{"compound": "Ag2HgGeS3Te", "space_group": "Cm", "system": "P substitutional on Te, substitution level 1/4", "method": "r²SCAN", "energy of substitution [eV]": 0.82}
{"compound": "Ca2RuIr3Si4", "space_group": "P-4m2", "system": "La substitutional on Ca, substitution level 1/8", "method": "r²SCAN+SOC", "energy of substitution [eV]": -0.70}
{"compound": "skutterudite BaRu4Sb12", "system": "Co substitutional on Ru, substitution level 1/8", "method": "r²SCAN", "energy of substitution [eV]": 0.27}
{"compound": "AlB2-type vanadium diboride", "space_group": "P6/mmm", "system": "W substitutional on vanadium, substitution level 1/8", "method": "LDA", "remark": "doubtful: it includes the strain energy of another functional's geometry", "energy of substitution [eV]": 1.80}
{"compound": "Nb3Co8Pt", "space_group": "P3m1", "system": "Mo substitutional on Nb (next to 12 Co, 1 Nb and 3 Pt), substitution level 1/9", "method": "GGA-PBEsol", "remark": "not the ground state", "energy of substitution [eV]": 0.94}
{"compound": "HfSiC2", "space_group": "P-4m2", "system": "Sb substitutional on Si, substitution level 1/8", "method": "HSE", "energy of substitution [eV]": 2.20}
{"compound": "Ba2AgB2O6", "space_group": "C2/m", "system": "C substitutional on B, substitution level 1/6", "method": "r²SCAN+SOC", "remark": "doubtful: it includes the strain energy of another functional's geometry", "energy of substitution [eV]": 1.79}
{"compound": "CaCu2Sb2O4Se2", "space_group": "C2/m", "system": "Ge substitutional on Sb, substitution level 1/8", "method": "optB88-vdW", "remark": "doubtful: it includes the strain energy of another functional's geometry", "energy of substitution [eV]": -0.10}
{"compound": "Bi3InTe6", "space_group": "Cm", "system": "Zr substitutional on Bi (site 3 of 3), substitution level 1/9", "method": "MS0", "remark": "doubtful: it includes the strain energy of another functional's geometry", "energy of substitution [eV]": -1.39}
{"compound": "Hf2PdAg3", "space_group": "P4mm", "system": "Au substituting for Pd, 1 in 4", "method": "PET-OMat-S (machine-learned potential)", "energy of substitution [eV]": 0.47}
{"compound": "ordered Ga0.875Al0.125Sb", "space_group": "Amm2", "system": "Si substitutional on Ga (site 3 of 4), substitution level 1/14", "method": "HSE", "remark": "doubtful: it includes the strain energy of another functional's geometry", "energy of substitution [eV]": 1.75}
{"compound": "Sc2C3N6", "space_group": "R-3c", "system": "B substitutional on C, substitution level 1/12", "method": "SevenNet-l3i5+D3(BJ) (machine-learned potential)", "energy of substitution [eV]": -0.20}
{"compound": "CuSeO4", "space_group": "C2/c", "system": "Nb substituting for Se, 1 in 6", "method": "r²SCAN+D3(BJ)-ATM", "energy of substitution [eV]": -5.27}
{"compound": "Ag2AsS3", "space_group": "Cm", "system": "Cl substituting for S (next to 2 Ag and 2 As), 1 in 15", "method": "mBEEF", "remark": "doubtful: it includes the strain energy of another functional's geometry", "energy of substitution [eV]": -1.68}
{"compound": "Lu2Ru2O7", "space_group": "Fd-3m", "system": "Mo substitutional on Ru, substitution level 1/8", "method": "r²SCAN+rVV10", "energy of substitution [eV]": -2.75}
{"compound": "chalcopyrite copper gallium sulfide", "system": "Te substitutional on Cu, substitution level 1/8", "method": "r²SCAN+rVV10", "remark": "doubtful: it includes the strain energy of another functional's geometry", "energy of substitution [eV]": 3.43}
{"compound": "Fe2PtPdSi2", "space_group": "P4mm", "system": "Zn substitutional on Fe, substitution level 1/8", "method": "rMS-RPBEl", "remark": "doubtful: it includes the strain energy of another functional's geometry", "energy of substitution [eV]": 0.61}
{"compound": "Ga4Al3P7", "space_group": "Imm2", "system": "Ge substituting for Ga (site 1 of 2), 1 in 8", "method": "PBEsol+D3(BJ)", "remark": "doubtful: it includes the strain energy of another functional's geometry", "energy of substitution [eV]": 1.38}
{"compound": "TaMo2CrN2", "space_group": "P4mm", "system": "C substitutional on N (next to 4 Cr, 1 Mo and 1 Ta), substitution level 1/8", "method": "GGA-PBEsol", "energy of substitution [eV]": 1.49}
{"compound": "SnGe3", "space_group": "P-6m2", "system": "P substituting for Ge (site 4 of 6), 1 in 36", "method": "r²SCAN", "remark": "doubtful", "energy of substitution [eV]": 0.11}
{"compound": "ScAgZrSe4", "space_group": "Imma", "system": "Lu substitutional on Sc, substitution level 1/4", "method": "SevenNet-0 (machine-learned potential)", "energy of substitution [eV]": -0.32}
{"compound": "Ti2MnRh2CoAl2", "space_group": "P-4m2", "system": "Fe substitutional on Co, substitution level 1/4", "method": "r²SCAN", "energy of substitution [eV]": 0.64}
{"compound": "Sc3Bi2Se", "space_group": "C2/m", "system": "Pb substitutional on Bi (site 2 of 3), substitution level 1/12", "method": "MACE-MPA-0 (machine-learned potential)", "energy of substitution [eV]": 0.63}
{"compound": "9R-barium ruthenate", "space_group": "R-3m", "system": "Sr substitutional on Ba (site 2 of 2), substitution level 1/6", "method": "HSE", "remark": "doubtful: it includes the strain energy of another functional's geometry", "energy of substitution [eV]": 0.30}
{"compound": "Ga5Al3Sb8", "space_group": "Cm", "system": "Te substituting for Sb (site 2 of 8), 1 in 24", "method": "GGA-PBEsol", "remark": "doubtful", "energy of substitution [eV]": 0.19}
{"compound": "boron disulfide", "space_group": "P2_1/c", "system": "Ge substitutional on B (site 2 of 2), substitution level 1/8", "method": "r²SCAN+D3(BJ)", "energy of substitution [eV]": 1.64}
{"compound": "Sr2SnO4", "space_group": "Cmce", "system": "Na substituting for Sr, 1 in 8", "method": "vdW-DF", "remark": "doubtful: it includes the strain energy of another functional's geometry", "energy of substitution [eV]": 4.54}
{"compound": "CrWN2", "space_group": "Cm", "system": "Ti substitutional on W, substitution level 1/8", "method": "HSE", "remark": "doubtful: it includes the strain energy of another functional's geometry", "energy of substitution [eV]": -4.13}
{"compound": "beta-B3Si", "system": "N substitutional on B (site 4 of 4), substitution level 1/24", "method": "r²SCAN", "energy of substitution [eV]": 3.33}
{"compound": "Zr3InN2", "space_group": "P63/mmc", "system": "O substituting for N, 1 in 12", "method": "HSE", "energy of substitution [eV]": -1.42}
{"compound": "ordered TiNiGe0.75Si1.25", "space_group": "Pm", "system": "Mn substitutional on Ni (site 1 of 4), substitution level 1/8", "method": "HSE", "energy of substitution [eV]": 2.27}
{"compound": "orthorhombic barium titanate", "system": "Se substitutional on Ti, substitution level 1/6", "method": "MACE-MPA-0+D3(BJ) (machine-learned potential)", "energy of substitution [eV]": 7.37}